One impact of a neutral 50 eV Ar atom on α-quartz SiO2(0001) with 9.7 geminal silanols per nm², after 6.3 exchanges per nm² of OH for Cl (incident along the normal, aimed at a point 0.1 Å from the highest Si atom, on a line that passes 1.97 Å from Cl 2.7 Å above the top and 1.32 Å from H 1.7 Å above the top, slab at 0 K, depths below the host's highest atom, negative above it) was studied in r2SCAN molecular dynamics (remark: one trajectory, not a mean), where its projectile–nearest-atom separation at 493.9 fs equals 4.05 Å. One impact of a neutral 15 eV Ar atom on bare (100)-oriented MgO surface (incident along the normal, aimed at a point 0.1 Å from the middle of the widest gap between the top atoms, on a line that passes 1.40 Å from O at the top and 1.45 Å from Mg at the top, slab at 0 K, depths below the host's highest atom, negative above it) was studied in r2SCAN molecular dynamics (remark: one trajectory, not a mean), where its projectile–nearest-atom separation at 1.3 fs equals 4.04 Å, its projectile–nearest-atom separation at 8.9 fs equals 3.44 Å, its projectile–nearest-atom separation at 16.6 fs equals 2.86 Å, its projectile–nearest-atom separation at 24.4 fs equals 2.34 Å, its projectile–nearest-atom separation at 33.3 fs equals 1.96 Å and its projectile–nearest-atom separation at 35.6 fs equals 1.92 Å. One impact of a neutral 35 eV Ar atom on bare Cu(111) (incident along the normal, aimed at a point 0.1 Å from the middle of the widest gap between the top atoms, on a line that passes 1.36 Å from Cu at the top and 1.47 Å from Cu at the top, slab at 0 K, depths below the host's highest atom, negative above it) was studied in r2SCAN molecular dynamics (remark: one trajectory, not a mean), where its projectile–nearest-atom separation at 27.8 fs equals 1.58 Å, its projectile–nearest-atom separation at 41.2 fs equals 1.91 Å, its projectile–nearest-atom separation at 113.6 fs equals 2.72 Å, its projectile–nearest-atom separation at 158.6 fs equals 3.16 Å, its projectile–nearest-atom separation at 197.5 fs equals 3.58 Å and its projectile–nearest-atom separation at 235.5 fs equals 4.34 Å. One impact of a neutral 50 eV Ar atom on Si(100)-(2×1), with one F on each dimer atom (incident at 55° from the normal, on a line that passes 1.84 Å from F 1.5 Å above the top and 1.23 Å from F 1.5 Å above the top, slab at 0 K, depths below the host's highest atom, negative above it) was studied in r2SCAN molecular dynamics (remark: one trajectory, not a mean), where its projectile–nearest-atom separation at 0.8 fs equals 3.27 Å, its projectile–nearest-atom separation at 5 fs equals 2.97 Å, its projectile–nearest-atom separation at 9.2 fs equals 2.74 Å, its projectile–nearest-atom separation at 13.4 fs equals 2.31 Å, its projectile–nearest-atom separation at 17.6 fs equals 2.01 Å and its projectile–nearest-atom separation at 21.9 fs equals 1.97 Å. One impact of a neutral 35 eV Ar atom on p(2×1)-O/Mo(110) with O at 0.5 ML in 3-fold hollow sites (incident along the normal, on a line that passes 0.97 Å from Mo 0.1 Å below the top and 1.70 Å from Mo at the top, slab at 0 K, depths below the host's highest atom, negative above it) was studied in r2SCAN molecular dynamics (remark: one trajectory, not a mean), where its projectile–nearest-atom separation at 1 fs equals 3.75 Å, its projectile–nearest-atom separation at 6 fs equals 3.28 Å, its projectile–nearest-atom separation at 11 fs equals 2.88 Å, its projectile–nearest-atom separation at 16 fs equals 2.34 Å, its projectile–nearest-atom separation at 21.1 fs equals 1.80 Å and its projectile–nearest-atom separation at 25.4 fs equals 1.57 Å. Within r2SCAN molecular dynamics, one impact of a neutral 50 eV Ar atom on clean (0001) surface of ruthenium (incident along the normal, on a line that passes 0.77 Å from Ru at the top and 1.30 Å from Ru 2.0 Å below the top, slab at 0 K, depths below the host's highest atom, negative above it) (remark: one trajectory, not a mean) is found to have a projectile–nearest-atom separation at 24.4 fs of 1.52 Å, a projectile–nearest-atom separation at 31.5 fs of 1.67 Å, a projectile–nearest-atom separation at 48.6 fs of 2.30 Å, a projectile–nearest-atom separation at 63.4 fs of 2.90 Å, a projectile–nearest-atom separation at 70.6 fs of 3.28 Å and a projectile–nearest-atom separation at 85 fs of 4.25 Å. One impact of a neutral 25 eV H atom on single free-standing layer of hexagonal BN (incident along the normal, aimed at a point 0.1 Å from the highest B atom, on a line that passes 0.10 Å from B at the top and 1.38 Å from N at the top, slab at 0 K, depths below the host's highest atom, negative above it) was studied in r2SCAN molecular dynamics (remark: one trajectory, not a mean), where its projectile–nearest-atom separation at 5.7 fs equals 1.60 Å, its projectile–nearest-atom separation at 6.7 fs equals 2.19 Å and its projectile–nearest-atom separation at 7.8 fs equals 2.71 Å. Within r2SCAN molecular dynamics, one impact of a neutral 50 eV Ar atom on rearranged form of bare β-Si3N4(0001) (incident along the normal, on a line that passes 1.78 Å from N 0.8 Å below the top and 0.46 Å from Si 1.9 Å below the top, slab at 0 K, depths below the host's highest atom, negative above it) (remark: one trajectory, not a mean) is found to have a projectile–nearest-atom separation at 0.8 fs of 3.40 Å, a projectile–nearest-atom separation at 5 fs of 2.87 Å, a projectile–nearest-atom separation at 9.2 fs of 2.40 Å, a projectile–nearest-atom separation at 13.5 fs of 2.08 Å, a projectile–nearest-atom separation at 18.1 fs of 1.53 Å and a projectile–nearest-atom separation at 20.3 fs of 1.40 Å. One impact of a neutral 25 eV Ar atom on initially bare TiN(100), after 5.6 exchanges per nm² of N for O (incident along the normal, on a line that passes 1.02 Å from O at the top and 1.35 Å from Ti 0.2 Å below the top, slab at 0 K, depths below the host's highest atom, negative above it) was studied in r2SCAN molecular dynamics (remark: one trajectory, not a mean), where its projectile–nearest-atom separation at 38.5 fs equals 1.91 Å, its projectile–nearest-atom separation at 75.9 fs equals 2.59 Å, its projectile–nearest-atom separation at 126.4 fs equals 2.67 Å, its projectile–nearest-atom separation at 157.3 fs equals 3.22 Å, its projectile–nearest-atom separation at 171.3 fs equals 3.58 Å and its projectile–nearest-atom separation at 199.4 fs equals 4.48 Å. One impact of a neutral 25 eV Ar atom on fluorinated monoclinic HfO2(-111), with 18.3 F per nm², after adding 6.1 HF per nm² (incident along the normal, on a line that passes 1.12 Å from H 2.2 Å below the top and 0.58 Å from O 2.9 Å below the top, slab at 0 K, depths below the host's highest atom, negative above it) was studied in r2SCAN molecular dynamics (remark: one trajectory, not a mean), where its projectile–nearest-atom separation at 36.7 fs equals 2.06 Å, its projectile–nearest-atom separation at 42.7 fs equals 1.65 Å, its projectile–nearest-atom separation at 48.3 fs equals 1.72 Å, its projectile–nearest-atom separation at 81.4 fs equals 2.27 Å, its projectile–nearest-atom separation at 158.7 fs equals 2.40 Å and its projectile–nearest-atom separation at 224.4 fs equals 2.73 Å.